{"compound": "C49 HfSi2", "system": "+1.5% biaxial strain in the (010) plane, other dimensions held", "method": "GGA-PBEsol", "lowest optical phonon at the zone centre (negative if imaginary) [cm⁻¹]": 105.9}